β-Si3N4(0001) with 6.0 NH2 and 6.0 NH per nm², reaction N-Hf(NH2)2(NEtMe)* + NH3 → N-Hf(NH2)3* + HNEtMe (co-reactant's ligand exchange; following N-H* + Hf(NEtMe)4 → N-Hf(NEtMe)3* + HNEtMe and then N-Hf(NEtMe)3* + NH3 → N-Hf(NH2)(NEtMe)2* + HNEtMe and then N-Hf(NH2)(NEtMe)2* + NH3 → N-Hf(NH2)2(NEtMe)* + HNEtMe; the grafted Hf is bonded to one NH and one NH2 of the surface), 1.50 nm² cell / r2SCAN+rVV10 (remark: this method missed its lab check on barriers) / E_a (relative to the adsorbed state): 0.82 eV / E_TS − E(separated reactants): 0.23 eV / backward barrier from the adsorbed products: 0.40 eV / energetic span of the reaction path, desorption included (largest rise from any state to a later one): 0.87 eV
EtOH adsorbed on Si0.5Ge0.5(100)-(2×1), with one H on each dimer atom, molecularly adsorbed at 0.82 per nm² / r2SCAN+rVV10 (remark: not checked against measurements; one random arrangement of the alloy) / energy of adsorption, negative when adsorption is favorable: -0.35 eV
near-interface interstitial H atom in the Al₂O₃-on-Al₀.₂₅Ga₀.₇₅N(0001) stack, Ga-face (0001) Al₀.₂₅Ga₀.₇₅N/amorphous Al₂O₃ interface 1, 3.8 Å on the a-Al₂O₃ side, bonded to 1 O in charge state +1, to 2 Al in charge state -1 / HSE06 (remark: one site in one model; shallow levels aren't counted; its depth differs with its charge) / equilibrium charge state with E_F = E_VBM of Al₀.₂₅Ga₀.₇₅N: 1 e / stable charge state at the CBM of Al₀.₂₅Ga₀.₇₅N: -1 e
aqueous cleavage of the Si-Ge bond of Si(OSiH3)3-GeH3 (a cluster model of SiGe under its native oxide) by water, extra explicit H2O: 3, medium: pure water, mechanism: direct with no adduct, not the lowest path found / ωB97M-V/SMD//B3LYP-D4 (remark: this method missed its lab check; ωB97M-V's barriers for Ge and SiGe are far above those from measured etch rates) / Gibbs free energy barrier at 25 °C (largest rise from the reactants or any preceding minimum): 95.3 kJ mol⁻¹
RuAl (ruthenium aluminide) [Pm3̄m], freestanding 1.12-nm-thick (111)-oriented thin film, 13-atomic-layer slab, Al termination on both surfaces, ordered N overlayer adsorbed on the upper one at a coverage of 6.5 atoms/nm², 300 K, current ∥ [101̄], atomic-sphere projection / r²SCAN (remark: the adsorbed layer is unstable against desorbing as molecules) / ballistic conductance fraction on the N adatoms: 3.2 % / G_layer/G_total (ballistic, layer 1 from the top, Al): 0.7 % / G_layer/G_total (ballistic, layer 2 from the top, Ru): 14.7 % / G_layer/G_total (ballistic, layer 3 from the top, Al): 0.3 % / G_layer/G_total (ballistic, layer 4 from the top, Ru): 13.3 % / G_layer/G_total (ballistic, layer 5 from the top, Al): 0.3 %
perovskite BaSnO3, (001) film at -3% biaxial strain, space group I4/mcm, pseudocubic axes a ≤ b / LDA (remark: the same calculation in PBEsol on the r2SCAN+rVV10 structure missed its lab check) / ε_∞,aa: 4.64 / high-frequency relative permittivity ε_∞ in the b direction: 4.64 / optical permittivity ε_∞ along c: 4.77
amorphous Ta₂O₅ with 4.7×10¹⁴ OH/cm², reaction O-H* + HfCp(OMe)3 → O-Hf(OMe)3* + CpH (HfCp(OMe)3 = (cyclopentadienyl)trimethoxohafnium), 1.27 nm² supercell / rev-vdW-DF2//r2SCAN+rVV10 (remark: r2SCAN+rVV10 missed its lab check on barriers; one patch of a glass that a learned potential made; the slab has a lower form) / energy of the transition state with respect to the separated reactants: -0.99 eV
adlayer of Cp on Si-terminated hexagonal MoSi2(10-11), surface cell area 1.78 nm² / optB88-vdW//rev-vdW-DF2 (remark: not checked against measurements) / mean reaction energy per adsorbate for forming the adlayer from CH₄(g) and H₂(g), at 0.6 nm⁻²: 5.31 eV / mean reaction energy per adsorbate for forming the adlayer from CH₄(g) and H₂(g), at 1.7 nm⁻²: 5.52 eV
hydrogen-terminated silicon (111) surface (one H per topmost atom) after uptake of 1.7 HF per square nanometer, recoil ejection of SiHF2 from the surface, 1.15 nm² cell, 0 K, initial velocity along the outward normal given to the whole SiHF₂ unit, which is anchored by 1 Si-Si bond and whose Si sits 0.65 Å below the top atom / r2SCAN molecular dynamics (remark: not checked against measurements) / estimated outward kinetic energy E_k retained by SiHF₂ after ejection by a recoil of 4.473 eV: 0.16 eV
Ga(CH₃)₃ + AlH₃ → GaH(CH₃)₂ + AlH₂(CH₃) (gas-phase ligand exchange) / r2SCAN-D4//ωB97X-D3(BJ) (remark: not checked against measurements) / 298 K reaction enthalpy: -14.4 kJ mol⁻¹
amorphous InGaO_x (In/Ga = 3/1), Ga atom (neighbours O at 1.85, 1.86 and 1.92 Å; H at 1.57 Å; nearest metal In at 3.15 Å; 1.57 Å from the defect) at an O vacancy holding one H (charge +1; as H on metal; the missing O was bonded to 2 In and 1 Ga; nearest metals Ga at 1.8 Å, In at 2.6 Å, In at 2.6 Å, Ga at 2.9 Å and In at 3.6 Å) / HSE06 on r2SCAN geometries (remark: such values missed their lab check; a learned potential made the glass) / ⁷¹Ga QCC (C_Q): -20.1 MHz / EFG asymmetry parameter η: 0.85
amorphous GaZnO_x (Ga/Zn = 1/1), Ga atom (neighbours O at 1.83, 1.88 and 1.90 Å; H at 1.56 Å; nearest metal Zn at 2.95 Å; 1.56 Å from the defect) at an O vacancy holding two H (charge +2; as one H on metal and a hydroxyl; the missing O was bonded to 2 Ga and 2 Zn; nearest metals Ga at 1.8 Å, Zn at 2.6 Å, Zn at 2.9 Å, Ga at 3.0 Å and Zn at 3.1 Å) / HSE06 ΔSCF on r2SCAN geometries (remark: not checked against measurements; a learned potential made the glass; without the cell's charged background, about 0.2 eV higher per unit of positive charge) / Ga 2p core-level binding energy shift relative to the Ga average in the defect-free film: 0.06 eV
HfO₂(1̄11) (monoclinic, hydroxylated, 2.3 terminal OH nm⁻² + 2.3 bridging OH nm⁻²), C atom (bonded to 3 C and Ru; one of 3 alike) of intact adsorbed (2,4-dimethylpentadienyl)(ethylcyclopentadienyl)ruthenium, adsorbed at an areal density of 0.76/nm² / r2SCAN on r2SCAN+rVV10 geometries / net Bader charge of the carbon atom in the ground state: -0.10 e / Q_Bader of C (final state, incl. core-hole charge): -1.19 e / adsorbate's uptake of Bader electrons in response to core ionisation (overstates the charge transfer): 0.09 / initial-state ΔBE(C 1s) range across like atoms (max − min): 0.18 eV
Ba-substituted perovskite SrTiO₃ (1 Ba on Sr sites per 4 formula units), (001) film, -1% epitaxial strain, P4mm structure / DD-PBE0 on r2SCAN+rVV10 geometries (remark: not checked against measurements; for one orientation of the dopants) / calculated bandgap energy: 3.35 eV
amorphous phase of In-Ga-Zn-O with 4:2:3 cation stoichiometry, In atom (bonded to 4 O and 1 H; to 5 O without the defect; 2.02 Å from the defect) at interstitial H (charge -1; as H on metal; nearest metals In at 1.8 Å, In at 2.0 Å, Ga at 2.8 Å, Zn at 3.3 Å and Zn at 3.4 Å) / r²SCAN (remark: not checked against measurements; a learned potential made the glass; usually not the lowest form at this charge; includes a lasting rearrangement of the glass; without the cell's charged background, about 0.2 eV higher per unit of positive charge; with the core hole its sign may differ) / initial-state In 1s core-level shift (CLS) from the mean In binding energy in the defect-free film: 0.05 eV / In 1s binding energy shift in the initial-state approximation, relative to the same atom without the defect: 0.26 eV
EtCOOH adsorbed on bare RuO2(110), coverage 0.85 per nm², intact / vdW-DF2 (remark: the same calculation in r2SCAN+rVV10 missed its lab check; at best metastable, as a reacted form is lower in r2SCAN+rVV10) / energy of adsorption, negative when adsorption is favorable: -1.50 eV
oxygen–ruthenium neutral-atom pair in isolation, lowest-energy electronic solution found, classical scattering integral over the repulsive part of the pair potential, energy as E_CM / scalar-relativistic PBE0 (remark: not checked against measurements) / diffusion cross-section Q⁽¹⁾ at E = 100 eV: 2.44 Å² / diffusion cross-section Q⁽¹⁾ at E = 300 eV: 1.54 Å² / diffusion cross-section Q⁽¹⁾ at E = 1000 eV: 0.808 Å² / diffusion cross-section Q⁽¹⁾ at E = 3000 eV: 0.368 Å²
atomic O on GaN(0001) with NH₂ on 75% and NH₃ on 25% of the top Ga atoms, areal density of adsorbates: 0.95 nm⁻² / ωB97M-V//r2SCAN+rVV10 (remark: not checked against measurements; the slab has an unscreened polarization field) / energy of adsorption, negative when adsorption is favorable: -2.66 eV / adsorption energy with respect to 1/2 O₂(g): 0.02 eV
low-density non-crystalline InGaZnO₄ (mass density 4.75 g/cm³), Zn atom (bonded to 4 O; 3.92 Å from the defect) at an O vacancy holding one H (charge +1; as H on metal; the missing O was bonded to 1 In and 2 Ga; nearest metals In at 2.0 Å, Ga at 2.7 Å, Ga at 2.9 Å, Zn at 3.2 Å and Zn at 3.3 Å) / HSE06 on r2SCAN geometries (remark: such values missed their lab check; a learned potential made the glass; includes a lasting rearrangement of the glass) / ⁶⁷Zn quadrupolar coupling constant C_Q: 25.4 MHz
GeH₄ adsorbed on the clean NiSi(010) surface, indexed in the Pnma setting with b shortest, molecularly adsorbed at 0.89 per nm² / r2SCAN+rVV10 (remark: partly dissociated, with a bond stretched by over 18%; the thin slab distorts; the surface is metastable, as it has a lower form; at best metastable, as a reacted form is lower in r2SCAN+rVV10) / distortion energy of the surface on adsorption: 0.55 eV / adsorbate deformation energy: 1.67 eV / ΔE_int of the deformed adsorbate and slab: -3.05 eV / adsorption energy contribution from nonlocal vdW correlation: -0.25 eV / change in vibrational zero-point energy (ZPE) due to adsorption: -0.01 eV / highest harmonic wavenumber of the adsorbate: 2117 cm⁻¹
GeSi₃ [P4̄m2], Mn substitutional on Si, ordered alloy, Wyckoff position 2g with 2 Si and 2 Ge neighbors at an average distance of 2.38 Å / r2SCAN with HSE06 band edges (remark: less sure for a partly filled d or f shell; this method missed its lab check) / (0/+) charge transition level above the VBM: 0.26 eV / (0/+) charge transition level below the CBM: 0.67 eV / (-/0) charge transition level above the VBM: 0.61 eV / (-/0) charge transition level below the CBM: 0.31 eV
HF adsorbed on α-cristobalite SiO2(101) with 4.9 Cl per nm², coverage 0.61 per nm², intact / RPA+rSE@PBEsol//r2SCAN+rVV10 (remark: not checked against measurements) / energy of adsorption, negative when adsorption is favorable: -0.25 eV
diffusion of C along the Σ9 (221)[11̄0] symmetric tilt grain boundary of fcc Rh / GGA-PBEsol (remark: the same calculation in r2SCAN missed its lab check) / segregation energy from the energetically most favorable site in bulk rhodium (negative if exothermic): -0.65 eV
gaseous Fe(CO)3, name: tricarbonyliron / CCSD(T)//ωB97X-D3(BJ) (remark: a large triples correction; spin-contaminated) / adiabatic ionisation potential (AIP): 7.16 eV